formula	symmetry	system	method	remark	result
Al₆CoCu₂Ru	P3m1	(112̄0) face, 8.2 Å thick	SCAN+rVV10	-	mean density of states in a window of roughly ±0.2 eV centred on E_F 0.467 states/eV per atom
SiSn	P3̄m1	(101̄0) face, 11.0 Å thick hydrogen-passivated film	LDA	-	IP 4.54 eV
BaRuP	P4/nmm	-	HSE06	-	mean density of states in a window of roughly ±0.4 eV centred on E_F 0.440 states/eV per atom
enargite AsCu₃S₄	-	substitutional Se impurity at the As site, site fraction 1/4	LDA	doubtful: it includes the strain energy of another functional's geometry	substitution energy E_sub 1.21 eV
B2 CoAl	Pm-3m	B substituting for Al, 12.5% B	WC	doubtful: the k-mesh, or the interpolation on it, may be too coarse	mean density of states in a window of roughly ±0.4 eV centred on E_F 0.499 states/eV per atom
Hf₂N₃Y₂	C2/m	(010) face, 5.0 Å thick	HISS	-	mean density of states in a window of roughly ±0.2 eV centred on E_F 0.552 states/eV per atom
B₃Ir	P6₃/mmc	(112̄0) face, 5.8 Å thick	r²SCAN	-	surface energy σ 1.93 J m⁻²
As₂CrLa	-	slab model of the (112̄0) surface, with a thickness of about 8 Å, orientation given in the ordered crystal's own axes	LDA	-	theoretical band-gap energy 0.00 eV